DFT results

## surface reaction Ru(CH$_{2}$CHCH$_{2}$)$_{2}$(ads) + O(ads) → Ru(CH$_{2}$CHCH$_{2}$)(CH$_{2}$CHCH)(ads) + OH(ads) on Ru(0001)
harmonic transition-state theory on RPBE//rev-vdW-DF2 results
remark: a lower path, on which other bonds change too, may exist; the barrier may be far too high, as the path may not begin at the reactant's lowest pose
log10 of the forward rate constant in s⁻¹ (200 °C, per site at unit coverages): -0.7
log10 of the forward rate constant in s⁻¹ (300 °C, per site at unit coverages): 1.8
log10 of the forward rate constant in s⁻¹ (400 °C, per site at unit coverages): 3.6
log10 of the backward rate constant in s⁻¹ (300 °C, per site at unit coverages): 2.5

## the reaction Rh(C2H4)* → Rh* + C2H4* on Rh(111)
harmonic transition-state theory on rev-vdW-DF2 results
remark: this method missed its lab check on barriers
log10 of the forward rate constant in s⁻¹ (200 °C): 6.8
log10 of the forward rate constant in s⁻¹ (300 °C): 7.7
log10 of the forward rate constant in s⁻¹ (400 °C): 8.3
log10 of the backward rate constant in s⁻¹ (300 °C, per site at unit coverages): 10.9

## MoO$_{2}$F$_{2}$(ads) → MoO$_{2}$F(ads) + F(ads) on the Mo(111) surface
harmonic transition-state theory on r2SCAN+rVV10//rev-vdW-DF2 results
remark: the same calculation in rev-vdW-DF2 missed its lab check on barriers; no saddle, as the path falls straight to the products
log10 of the forward rate constant in s⁻¹ (200 °C): 10.2
log10 of the forward rate constant in s⁻¹ (300 °C): 10.7
log10 of the forward rate constant in s⁻¹ (400 °C): 11.0
log10 of the backward rate constant in s⁻¹ (300 °C, per site at unit coverages): 7.3
log10 of the reaction probability per collision from the gas (300 °C): 0.0

## surface reaction IrCl(CO)$_{3}$(ads) + B(ads) → Ir(CO)$_{3}$(ads) + BCl(ads) on Ir(111)
harmonic transition-state theory on r2SCAN+rVV10//rev-vdW-DF2 results
remark: the same calculation in rev-vdW-DF2 missed its lab check on barriers
log10 of the forward rate constant in s⁻¹ (200 °C, per site at unit coverages): 5.2
log10 of the forward rate constant in s⁻¹ (300 °C, per site at unit coverages): 6.5
log10 of the forward rate constant in s⁻¹ (400 °C, per site at unit coverages): 7.4
log10 of the backward rate constant in s⁻¹ (300 °C, per site at unit coverages): 0.4